β-Si3N4(0001) with 6.0 NH2 and 6.0 NH per nm², band of the antisymmetric C-H stretch of CH3 bonded to N (the lower in wavenumber of 2 such; 2 modes per cell) at the reacting site after the step N-Hf(NH2)(NMe2)2* + NH3 → N-Hf(NH2)2(NMe2)* + HNMe2 (earlier: Hf(NMe2)4 binds at N-H and loses NMe2 as HNMe2, then NH3 replaces the grafted group's NMe2 with NH2, releasing HNMe2), 1.5 nm² cell
functional: GGA-PBEsol
remark: another conformer than in r2SCAN+rVV10; the product may have lower forms
mean bond length ⟨r⟩ of the stretching bonds: 1.114 Å

H abstraction from CH3CH2I* forming CH2CH2I* and H* on Rh(111) functionalized with 1.9 acac per nm², 1.57 nm² cell, acac: acetylacetonate
functional: harmonic transition-state theory on rev-vdW-DF2
remark: this method missed its lab check on clean surfaces' barriers
log10 of the forward rate constant in s⁻¹ at 200 °C: 3.9
log10 of the forward rate constant in s⁻¹ at 300 °C: 5.3
log10 of the forward rate constant in s⁻¹ at 400 °C: 6.3

unsupported (112) nanosheet comprising 8 cationic layers of t-Hf0.5Zr0.5O2 (P42/nmc), orientation given in the axes of a 3.6 × 3.6 × 5.2 Å cell, Hf planes alternating with Zr planes, 1 NH3 per surface, in-plane cell area 37 Å²
functional: LDA on r²SCAN+rVV10 geometries
remark: not checked against measurements; it may have no barrier to the lower form; rough, as the bare film leaves this phase; only metastable
ΔE per adsorbed NH3 with respect to the clean film (negative when adsorption is favored): -1.297 eV

AlSb (F-43m) with Ge on 3.12% of the Al sites (5.4×10²⁰ cm⁻³), periodic array of neutral dopants, at the undoped r2SCAN+rVV10 lattice, no spin-orbit coupling
functional: HSE06 on r²SCAN geometries
remark: not checked against measurements
zone-folding-corrected conduction-band group velocity relative to the undoped band's, at the Fermi level that one electron per dopant would give: 0.98
spectral weight of the unfolded conduction band at the level corresponding to one electron per dopant: 79 %
Ge character of the conduction band at the Fermi level corresponding to one electron per dopant: 3.5 %
projected weight of the undoped conduction band on the atom to be replaced, at the level one electron per dopant would reach: 1.4 %

α-cristobalite SiO2(101) with 4.9 single silanols per nm², C atom (in C9H17N2O3Ti; bonded to H and 2 C; C-C 1.34 to 1.47 Å) of the adsorbed product of the step O-Ti(C5H5)(NMe2)2* + O3 → O-Ti(NMe2)2(C5H5O3)* (earlier: TiCp(NMe2)3 binds at O-H and loses NMe2 as HNMe2), coverage 0.61 per nm²
functional: HSE06 ΔSCF on r²SCAN+rVV10 geometries
remark: not checked against measurements; the product may have lower forms
core-level C 1s binding-energy shift (relative to C bonded to H, 2 C and Ti in gaseous TiCp(NMe2)3): 0.68 eV

a-HfO2-coated WSe2 monolayer, added F atom (bonded to 1 Hf at 1.91 Å; at the interface) at a Se vacancy with added 2 F (charge -2; 1.2 Å into the monolayer WSe2 from the interface) in a stack
functional: r²SCAN ΔSCF on HSE06+D3(BJ) geometries
remark: atoms' shifts narrowly missed their lab check; one small model of the interface
F 1s core binding energy relative to E_V of monolayer WSe2, with one-line calibration to experiment: 683.10 eV

amorphous indium gallium zinc oxide with an atomic ratio of In:Ga:Zn = 1:3:6, Zn atom (bonded to 3 O and 1 H; to 4 O without the defect; 1.66 Å from the defect) at an O vacancy holding one H (charge -1; as H on metal; the missing O was bonded to 1 In, 1 Ga and 2 Zn; nearest metals Zn at 1.9 Å, Zn at 2.0 Å, Ga at 2.0 Å, In at 2.2 Å and Zn at 2.8 Å)
functional: LAK on r²SCAN geometries
remark: such values missed their lab check; a learned potential made the glass; it may ionize in a larger cell; metals trap two of the electrons, and in HSE06 such forms are almost never as stable as charge +1
C_Q(⁶⁷Zn): -23.9 MHz

H3PO4-induced scission of the Si–O linkage of Si(OH)3-OH in the aqueous phase, 1 additional explicit water molecule(s), etchant 1 mol/L, associative pathway
functional: r²SCAN-D4/SMD//B3LYP-D4
remark: this method missed its lab check; the change with temperature is unreliable
log10(k_Eyring/s⁻¹) per bond at 80 °C with 1 mol/L etchant: 4.3
log10(k_Eyring/s⁻¹) per bond at 160 °C with 1 mol/L etchant: 3.9

hexagonal GaN, N monovacancy adjacent to a Mn-for-Ga substitution, charge -1, spin 2, about C1 symmetry, nucleus: Ga with 3 N at 1.96 to 2.00 Å, 2.82 Å from the atom with the most spin
functional: HSE
remark: may be spin-contaminated; the sign means little, as η is near 1
C_Q(⁶⁹Ga): -13.4 MHz
quadrupolar asymmetry parameter η_Q: 0.97

amorphous In-Zn-O with In:Zn = 1:3, Zn atom (bonded to 3 O; 3.48 Å from the defect) at an O vacancy holding one H (charge +1; as H on metal; the missing O was bonded to 1 In and 3 Zn; nearest metals Zn at 2.0 Å, Zn at 2.1 Å, In at 2.4 Å, Zn at 2.8 Å and Zn at 3.4 Å)
functional: r²SCAN
remark: such values missed their lab check; a learned potential made the glass
C_Q(⁶⁷Zn): 54.2 MHz
η_Q: 0.33

polar Pca2₁ phase of ZrO2 with 6.25 cat.% Al and 6.25 cat.% Ta, (001) layer under equibiaxial strain of -2%, one Zr28Al2Ta2O64 special quasi-random cell, domain-wall-free switching with interchange of spacer and polar sublayers
functional: HSE06 on r²SCAN+rVV10 geometries
calculated band gap E_g (at the transition state): 5.28 eV

amorphous In-Ga-O with In:Ga = 1:2, O atom (bonded to 3 Ga; 3.01 Å from the defect) at interstitial H (charge +1; as a hydroxyl; nearest metals Ga at 2.5 Å, Ga at 2.7 Å, Ga at 2.7 Å, In at 2.7 Å and Ga at 3.3 Å)
functional: r²SCAN
remark: such values missed their lab check; a learned potential made the glass
¹⁷O quadrupole coupling constant (C_Q): 4.47 MHz
η_Q: 0.51

amorphous In-Zn-O with In:Zn = 1:2, O atom (of a hydroxyl; neighbours Zn at 2.05 Å (which has 4 O), In at 2.14 Å (5 O); H at 0.965 Å; 0.97 Å from the defect) at interstitial H (charge -1; as a hydroxyl; nearest metals Zn at 2.7 Å, In at 2.7 Å, Zn at 2.8 Å, Zn at 3.1 Å and Zn at 3.1 Å)
functional: LAK on r²SCAN geometries
remark: such values missed their lab check; a learned potential made the glass; it may ionize in a larger cell; metals trap two of the electrons, and in HSE06 such forms are almost never as stable as charge +1; includes a lasting rearrangement of the glass
¹⁷O quadrupole coupling constant (C_Q): -7.18 MHz
η_Q: 0.75

freestanding HfO2 membrane with (100) faces and 6 cation layers, derived from the polar oIII polymorph (Pca2_1), polarization along c, 1×2 supercell, unpassivated, 1 Si on Hf sites per 51 Å², in the surface cation layer
functional: LDA on r²SCAN+rVV10 geometries
remark: the same calculation in r2SCAN+rVV10 missed its lab check; the doped film is only metastable; includes the doped film's leaving its phase with the dopants in the middle
E_seg (vs. middle of the slab, negative = favorable): -0.083 eV per Si

monoclinic ZrO2, Al-for-Zr substitution adjacent to an Al-for-Zr substitution, charge -2, atom: Al with 6 O at 1.87 to 2.26 Å, part of the defect
functional: r²SCAN
ground-state Bader charge of Al: 2.52 e

polar orthorhombic (Pca21) HfO2 with Er on 6.25% of the cation sites and compensating vacancies on 1.56% of the O sites, (001) film at -2% biaxial strain, one quasi-random Hf30Er2O63 cell, uniform polarization reversal with oxygen crossing the cation planes, through Pbcm
functional: r²SCAN
remark: the same calculation in r2SCAN+rVV10 missed its lab check; real films switch at far lower fields
intrinsic E_c from the steepest slope of the path (forward): 21.7 MV/cm
E_c,int from the path's maximum slope, backward direction: 21.8 MV/cm

sinoite (Si2N2O), P-for-Si substitution adjacent to a B-for-Si substitution, charge -1, spin 1/2, about C1 symmetry, nucleus: N with 1 B at 1.59 Å, 1 P at 1.68 Å and 1 Si at 1.74 Å, 1.68 Å from the atom with the most spin
functional: r²SCAN on HSE06 geometries
remark: this charge is never the stable one
e²Qq/h (¹⁴N): -2.13 MHz
N↑ − N↓ in the atom's Voronoi cell: 0.120 electrons

aniline adsorbed on hydroxylated tetragonal SrTiO3(001), SrO-ended, with 3.3 OH that bridge two Sr and 3.3 lattice OH per nm², coverage 0.83 per nm², intact
functional: ωB97M-V//r²SCAN+rVV10
remark: not checked against measurements; the real surface's reconstruction is left out; the surface is metastable, as it has a lower form; a bond of the surface opens
adsorption energy E_ads (negative = exothermic): -1.21 eV

rutile TiO2, Ni-for-Ti substitution, charge -2, spin 1, about D2h symmetry, nucleus: Ni with 6 O at 2.04 to 2.05 Å, part of the defect and with the most spin
functional: HSE
remark: transition-metal guests' couplings missed their lab check; the orbital term is left out, and may be large
b(⁶¹Ni) (A∥ = a_iso + 2b): -4.33 MHz

WN in Pm-3m, Ir-for-N substitution
functional: r²SCAN
Bader charge on Ir: -0.62 e
μ(Ir): 0 Bohr magnetons
V_rel: 9.9 Å^3
shortest iridium-nitrogen distance: 2.36 Å
shortest iridium-tungsten distance: 2.50 Å

(111) face of bare aluminum, ordered monolayer of the sulfonic acid C8H18O3S (R-SO3H → RSO3* + ½ H2, R = octyl), coverage 4.84 molecules nm⁻², 1 per surface cell
functional: r²SCAN+rVV10 on rev-vdW-DF2 geometries
remark: not checked against measurements
substrate work function before coating: 4.21 eV

unpassivated Si(100) with a p(2×2) buckled-dimer reconstruction, reaction SiH3(NiPr2) → SiH3* + NiPr2* (dissociative adsorption), 1.18 nm² surface cell
functional: RPBE//r²SCAN+rVV10
remark: not checked against measurements
energy of adsorption of the unreacted species (exothermic taken as negative): 0.44 eV
reaction energy from the separated reactants to the product, at the best site found: -1.15 eV

m-HfO2 (-111) slab in vacuum (P21/c, 3 cation layers), exchange of one O for 2 F on both faces, 4 per face per 44 Å² cell
functional: r²SCAN+rVV10
remark: not checked against measurements
σ_surf along the 6.69 Å cell vector (tension-positive convention): -0.13 N/m
τ_⊥ (surface stress normal to the 6.69 Å cell edge, tension positive): -1.30 N/m
abs. shear surface stress (along the 6.69 Å cell axis): 0.58 N/m

wurtzite AlN with 16.7% Mg and 16.7% Zr on the cation sublattice, (0001) layer, +1% biaxial strain, one quasi-random Al32Mg8Zr8N48 structure, lowest polarization-inversion path found with no constraint on the path, 48 formula units
functional: HSE06 on r²SCAN+rVV10 geometries
calculated band gap E_g (at the transition state): 2.92 eV

oxygen vacancy in amorphous In–Ga–Sn–O (In:Ga:Sn = 4:1:1)
functional: DD-PBE0
remark: a learned potential made the glass; leaves out levels buried in the valence band; some of its traps are shallow in r2SCAN, and may ionise in a larger cell
σ_sites of the occupied KS defect level, charge 0: 0.42 eV

N-substituted γ-InSe (R3m, 6.25% N on the Se site, 1.1×10²¹ cm⁻³), layered bulk crystal, neutral dopants repeated periodically, site touching 3 In in the upper half of its layer along z, lattice constants of the undoped crystal (r2SCAN+rVV10), site symmetry 3m, SOC excluded
functional: LAK on r²SCAN+rVV10 geometries
remark: not checked against measurements; another form is close in energy, and other methods may prefer it; its carriers are neither clearly free nor bound; the valence band edge is ill-defined
calculated mean in-gap impurity-band position ⟨E_IB⟩ − E_VBM (minority spin): 0.28 eV
calculated bottom of the in-gap minority-spin impurity band, measured from the valence band maximum: 0.01 eV
calculated energy from the top of the valence band to the top of the minority-spin impurity band within the bandgap: 0.38 eV
occupied fraction of the minority-spin impurity band in the gap: 0.0 %
projection of the spin-down (minority) in-gap impurity band onto the N atom: 43 %
weight of the minority-spin in-gap impurity band on the neighbors of N: 10 %

β-ZrF4(100) with one added ZrF4 unit, reaction Zr* + 4 F* + 3 HI(g) → ZrFI3(g) + 3 HF(g) at the added Zr atom (originally bonded to 6 F), 1.54 nm² cell
functional: rev-vdW-DF2//r²SCAN+rVV10
remark: r2SCAN+rVV10 missed its lab check on which materials etch
ΔE_overall per atom removed: 2.37 eV

alpha-W, monovacancy adjacent to a Ta substitutional, at the lowest point of the migration energy curve
functional: RPBE
remark: the same calculation in PBEsol missed its lab check
V_rel: -3.6 Å^3

dissociative electron ionization of gas-phase Mo(CO)5(thf) in which the charge goes to the released oxolane, with neutral Mo(CO)5 and 2 outgoing electrons, thf: tetrahydrofuran
functional: ωB97M-V//ωB97X-D3(BJ)
remark: not checked against measurements
minimum energy thermochemically required for the reaction at 0 K: 10.29 eV

the gas-phase oxidative addition CuCp + HI → CuHCpI
functional: ωB97X-D3(BJ)
remark: a species has a lower, rearranged form; a species is a high-lying triplet, not what would really form
iodine–hydrogen distance across the broken bond in the product: 3.29 Å
Mayer bond order between the formerly bonded I and H atoms in the product: 0.04
length of the newly formed Cu–I bond in the product: 2.42 Å
Mayer bond order of the product's new copper–iodine bond: 0.97
length of the newly formed Cu–H bond in the product: 1.55 Å
Mayer bond order of the product's new copper–hydrogen bond: 0.75

bare Cu(100), Si atom (in H8NSi3; bonded to 2 H and N, and to 4 Cu of the surface) of reacted trisilylamine (split into H8NSi3 (on Cu) and H (on Cu)), coverage 0.99 per nm²
functional: r²SCAN ΔSCF on r²SCAN+rVV10 geometries
remark: not checked against measurements; other products may be lower
ΔBE(Si 2p3/2) vs. Si bonded to 3 H and N in SiH3(NSi2H6)(g) (adsorbate-free surface work function added): -2.17 eV
initial-state part of the Si 2p3/2 shift (relative to Si bonded to 3 H and N in gaseous SiH3(NSi2H6), after adding the adsorbate-free surface's work function): 1.06 eV
final-state (screening) part of the Si 2p3/2 shift (relative to Si bonded to 3 H and N in gaseous SiH3(NSi2H6), after adding the adsorbate-free surface's work function): -3.23 eV

hydroxylated rutile SnO2(110) with 4.7 terminal and 4.7 bridging OH groups per nm², reaction O-H* + SnEt4 → O-SnEt3* + C2H6 (first ligand exchange), surface cell area 1.29 nm²
functional: r²SCAN+rVV10
remark: other bonds change too; sensitive to the slab's thickness
new Sn-O bond length in the product: 2.09 Å